Simulation summary

r²SCAN gives TiTa2S4 (C2/m, No. 12) a 3d orbital population per Ti atom (occupied states) of 2.8, a normalized first moment of the occupied Ti 3d projected density of states about EF of -2.48 eV, a 5d orbital population per Ta atom (occupied states) of 4.0, a normalized first moment of the occupied Ta 5d projected density of states about EF of -3.40 eV, a 3p orbital population per S atom (occupied states) of 4.5 and a normalized first moment of the occupied S 3p projected density of states about EF of -4.72 eV. r2SCAN+rVV10 predicts that KGaPaBr6 (P-31c, No. 163) has a net magnetic moment μ of 0.11 Bohr magnetons per atom. r²SCAN gives Th5Pb3 (P6_3/mcm, No. 193) an unscreened Drude plasma energy of 2.79 eV, a lowest bare plasma energy over all polarisations of 2.22 eV, an energy of the lowest-lying plasmon of 12.25 eV, an absorptance averaged over the solar spectrum in the opaque limit of 43 %, a luminous transmittance T_lum for a 10 nm thin film of 21 % and a width of the photon-energy range with hyperbolic dispersion of 0.00 eV. r²SCAN gives KLiTcF6 (P-31c, No. 163) a net magnetic moment μ of 0.33 Bohr magnetons per atom.